formula & symmetry & functional & optical dielectric constant (real part, 633 nm) & imaginary part of the dielectric constant at a wavelength of 633 nm \\
\hline
CaPtSn$_3$ & I4mm & r²SCAN & 1.3 & 25 \\